Calculated properties

crystal	theory	E_a(NH3(g) dissociative adsorption, RPBE) [eV]	RPBE activation energy for NH3* dissociation [eV]	E_TS for NH3 dissociation in RPBE [eV]	RPBE molecular adsorption energy of NH3 [eV]	dissociative chemisorption energy of NH3 with fragments on neighbouring sites at the RPBE level [eV]
half-Heusler NiZnSb(111) slab	RPBE	0.78	1.19	0.78	-0.41	0.00